First-principles data

[r2SCAN] disodium selenide (Na₂Se) [P6₃/mmc, No. 194]: second-order elastic constant C33 = 31.52 GPa, second-order elastic constant C44 = 17.68 GPa
[PET-OMAD-S (machine-learned potential)] InGa₄BN₆ [Cm, No. 8]: lowest zone-center optical phonon frequency (negative if imaginary) = -308.5 cm⁻¹
[PBE] HfTaSi [Amm2, No. 38]: density of states within about 0.2 eV of the Fermi energy = 0.709 states/eV per atom
[PET-OMat-S (machine-learned potential)] breithauptite (nickel monoantimonide), +1.5% (0001) biaxial strain: strain energy = 3.492 meV atom⁻¹, direction-averaged in-plane stress σ_ip (positive for tension) = 2.188 GPa
[PET-OMat-S (machine-learned potential)] ordered In₀.₅Al₀.₅P₀.₅As₀.₅ [Pmm2, No. 25], +1.5% (001) biaxial strain: strain energy = 3.156 meV atom⁻¹, direction-averaged in-plane stress σ_ip (positive for tension) = 1.354 GPa
[PBEsol] NbCo2Pt [P4/mmm], +1% uniaxial strain along [110]: volume = 13 Å³ per atom
[PBE+D3(BJ)] ordered Hf₀.₇₅Zr₀.₂₅Se₂ [P2/m, No. 10], +0.75% (100) biaxial strain: longest Se bond length in the first coordination shell = 2.690 Å, relative change in the (100) interplanar spacing = -0.298 %
[PBE+D3(BJ)] ZrPtS₄ [P2/m, No. 10]: calculated electronic band gap = 0.6 eV
[PBEsol] Co₂PtO₄ [Imma, No. 74] (remark: not the ground state): magnetic moment = 0.8 μB per atom
[PBEsol] marcasite-type osmium diphosphide, uniaxial strain ∥ [100]: -1% (remark: doubtful): low-frequency dielectric constant = 30
[r2SCAN] alpha-Ga2O3 [R-3c]: calculated electronic band gap = 3.4 eV [expt.: band gap = 5.1 eV (α, corundum)]
[TPSS] Ti₃VAl₂C₂ [P3m1, No. 156], +2% biaxial (0001) strain at constant perpendicular cell length: density of states within about 0.2 eV of the Fermi energy = 0.468 states/eV per atom
[PBEsol] Fe₂Co₃Ni₃ [Pmc2₁, No. 26]: density of states within about 0.4 eV of the Fermi energy = 0.921 states/eV per atom, spin polarisation in the vicinity of the Fermi level = -42.55 %, maximum spin magnetic moment on a single atom = 2.649 μB
[PBEsol] PtAs [P6₃/mmc, No. 194]: theoretical density = 12.76 g/cm^3, average nearest-neighbor distance = 2.614 Å, a-axis lattice constant = 3.877 Å, unit cell dimension c = 5.400 Å, mean Pt-site bond distance (CN = 8) = 2.636 Å
[PBEsol] Li2TaNbSe6 [R3]: formation enthalpy = -0.8 eV per atom
[PBE+D3(BJ)] AuInO₂ [P4mm, No. 99]: volume = 14 Å³ per atom